DFT results

rhombohedral BaTiO3
functional: r²SCAN
calculated band gap: 2.78 eV
measured: BaTiO3 (P4mm): band gap = 3.1 eV (bulk)

high-temperature hexagonal CsCuCl3 (P63/mmc, hexagonal)
functional: r2SCAN+rVV10
density of states within about 0.2 eV of the Fermi level: 0.749 states/eV per atom
spin polarisation near the Fermi level: -100 %
largest spin moment on one atom: 0.567 μB
measured: CsCuCl3 (phase not stated): ordered moment = 0.58 μB (for Cu, 4.2 K, neutron diffraction)